Computed values

PW91 gives a (100) slab of FeMoSi2 [P2_1, monoclinic] (14.0 Å slab) (remark: doubtful) a work function of 3.67 eV.
DFT (r2SCAN) gives a (100) slab of LaIrSi3 [I4mm, tetragonal] (4.3 Å slab) a work function of 4.15 eV.
DFT (r2SCAN) predicts that a (10-11) slab of Sn4As3 [R-3m, rhombohedral] (10.7 Å slab) has a work function of 4.51 eV.
DFT (r2SCAN) predicts that a (110) slab of IrInBi [F-43m, cubic] (11.4 Å slab) has a work function of 4.40 eV.